{"formula": "InGaZnO4 (amorphous)", "case": "In atom (bonded to 5 O; to 6 O without the defect; 2.34 Å from the defect) at an O vacancy (charge 0; the missing O was bonded to 1 In, 1 Ga and 2 Zn; nearest metals Ga at 1.5 Å, Zn at 1.7 Å, In at 2.3 Å, Zn at 2.6 Å and Zn at 3.3 Å)", "xc": "r2SCAN", "remark": "such values missed their lab check, which had only other elements; a learned potential made the glass", "quadrupole coupling C_Q of ¹¹⁵In [MHz]": 190, "field-gradient asymmetry η": 0.42}